Simulation summary

gas-phase electron-impact dissociative ionization La(NH2)2 + e⁻ → NH2⁺ + La(NH2) + 2e⁻ by CCSD(T)//ωB97X-D3(BJ) (remark: not checked against measurements) -> E_th (thermochemical, 0 K) 14.85 eV
the gas-phase ion-pair formation e⁻ + HfH3 → HfH2⁺ + H⁻ + e⁻ by CCSD(T)//ωB97X-D3(BJ) (remark: not checked against measurements) -> E_th (thermochemical, 0 K) 9.48 eV
gas-phase dissociative electron attachment e⁻ + AlMe3(PH3) → AlMe3⁻ + PH3 by ωB97M-V//ωB97X-D3(BJ) (remark: not checked against measurements) -> E_th (thermochemical, 0 K) 0.56 eV
gas-phase dissociative ionization e⁻ + SMe → H2CS + H⁺ + 2 e⁻, parent molecule: methanethiyl radical by CCSD(T)//ωB97X-D3(BJ) (remark: not checked against measurements) -> E_th (thermochemical, 0 K) 15.77 eV